Simulation summary

CoCuIr4O8 [F-43m]; MACE-MPA-0 (machine-learned potential); B0: 146 GPa
Bi1 Pb1 [P4/mmm]; PET-OMAD-S (machine-learned potential); B0: 50 GPa